A (010) slab of Ti5C4O [Immm, #71] (slab thickness = 8.5 Å) was studied in HSE06 (remark: doubtful: it includes the strain energy of another functional's geometry), where its surface energy equals 1.62 J/m2.